First-principles data

With PBEsol on rescaled r2SCAN geometries, we obtain for one additional Cl atom incorporated in an amorphous W64B20N16 matrix (mean over cells, most stable site half filled in equilibrium with ideal Cl2 gas) (remark: not checked against measurements; a most stable site has a host atom moved to another place, and a lower one may have been missed; a learned potential made the glass) a log₁₀[p_gas(25 °C)/bar] of 30.6, a log₁₀[p_gas(100 °C)/bar] of 26.3 and a log₁₀[p_gas(400 °C)/bar] of 18.7.

Calculations on one additional Cl atom incorporated in an amorphous Ta75Si25 matrix (mean over cells, most stable site half filled in equilibrium with ideal Cl2 gas) with PBEsol on rescaled r2SCAN geometries (remark: not checked against measurements; a most stable site has a host atom moved to another place, and a lower one may have been missed; the glass itself settled at a site, which makes this unsure; a learned potential made the glass) yield a log₁₀[p_gas(25 °C)/bar] of 26.1, a log₁₀[p_gas(100 °C)/bar] of 22.8 and a log₁₀[p_gas(400 °C)/bar] of 16.8.

With PBEsol on rescaled r2SCAN geometries, we obtain for one additional O atom incorporated in an amorphous TaC matrix (mean over cells, most stable site half filled in equilibrium with ideal triplet O2 gas) (remark: not checked against measurements; the glass itself settled at a site, which makes this unsure; a most stable site has a host atom moved to another place, and a lower one may have been missed; a site's energy may be too low, if the glass itself settled; a learned potential made the glass) a log₁₀[p_gas(25 °C)/bar] of -122.0, a log₁₀[p_gas(100 °C)/bar] of -95.6 and a log₁₀[p_gas(400 °C)/bar] of -48.9.

With RPBE on rescaled r2SCAN geometries, we obtain for one additional O atom incorporated in an amorphous WN matrix (mean over cells, most stable site half filled in equilibrium with ideal triplet O2 gas) (remark: not checked against measurements; a most stable site has a host atom moved to another place, and a lower one may have been missed; the glass itself settled at a site, which makes this unsure; a learned potential made the glass) a log₁₀[p_gas(25 °C)/bar] of -63.7, a log₁₀[p_gas(100 °C)/bar] of -48.9 and a log₁₀[p_gas(400 °C)/bar] of -22.8.